Simulation summary

- LiNbO3-type ZnGeO3 (space group R3c): DD-r2SCANH calculated band gap 4.71 eV
- monoclinic Y4Te3S4 (space group C2/m): DD-RSH-CAM calculated band gap 2.31 eV
- tetragonal GaZn2SrSi (space group I4mm), +1.6% uniaxial strain along [100]: HSE calculated band gap 0.00 eV
- TiPtNiZn (space group I-4m2), -2.25% uniaxial strain along [100], other dimensions held: LAK calculated band gap 0.00 eV
- TiNi5P (space group P4/mmm): r²SCAN calculated band gap 0.00 eV
- tetragonal Ga3NP2 (space group I-4m2), -2% uniaxial strain along [001]: revPBE0 calculated band gap 1.94 eV
- cubic Li6PO5I (space group F-43m): DD-r2SCANH calculated band gap 8.73 eV
- monoclinic YNa2SbTe4 (space group P2/m): HSE calculated band gap 1.41 eV
- Sr2RuGa (space group R3m), +1.5% biaxial strain in the (0001) plane: M06-SX calculated band gap 0.00 eV
- monoclinic CdCu2SiSSe3 (space group Cm), +0.8% uniaxial strain along [100]: HSE calculated band gap 1.67 eV
- monoclinic ordered BaTe0.6S0.2Se0.2 (space group Cm), +5.4% shear strain between [001] and [010]: DSH calculated band gap 2.70 eV
- trigonal ordered HgS0.8Te0.2 (space group P3m1): CAM-B3LYP calculated band gap 1.63 eV
- cubic PbS2 (lead(IV) sulfide) (space group Pa-3): sX-LDA calculated band gap 1.01 eV
- orthorhombic VK2Cl3F (space group Immm): r²SCAN (remark: not the ground state) calculated band gap 1.27 eV
- trigonal PtSnTiSe6 (space group P312): optB86b-vdW calculated band gap 0.00 eV
- MoSTe (space group R3m): GW (G0W0 from r2SCAN) calculated band gap 0.81 eV
- rhombohedral In2Ga2P3Bi (space group R3m): HSE12s calculated band gap 0.00 eV
- tetragonal ordered Cs0.5K0.5LiTe (space group P4mm): DD-RSH-CAM calculated band gap 3.48 eV
- orthorhombic ordered KNa0.5Li0.5ZnSe2 (space group C222): SCAN calculated band gap 2.00 eV
- paramontroseite vanadium dioxide: optB86b-vdW+SOC calculated band gap 0.00 eV [observed: VO2 (monoclinic M1, P21/c): optical gap 0.6 eV (insulating phase)]
- rhombohedral GaAuSSe (space group R3m): HSE06+D3(BJ) calculated band gap 0.00 eV
- Cu2CdSnSe3S (space group Cm): r²SCAN (remark: doubtful: the gap is so narrow that the bands may be crossed or inverted) calculated band gap 0.07 eV
- orthorhombic GaScSe2Te (space group Imm2): HSE (remark: doubtful) calculated band gap 0.29 eV
- rhombohedral Al4Ag (space group R-3m): HSEsol calculated band gap 0.00 eV